DFT results

compound	symmetry	theory	result
monoclinic AuFeS$_{4}$Sr$_{2}$	C2/c	r2SCAN	formation energy -1.41 eV/atom
orthorhombic N$_{2}$Nb	Cmc2$_{1}$	the learned potential PET-MAD, at its own relaxed structure and not DFT's	volume after relaxation with a machine learning potential 12.28 Å³/atom; ML-potential energy of formation for structures optimised with the same potential -0.702 eV/atom; MLIP energy above competing phases (MLIP-relaxed structures) 263 meV/atom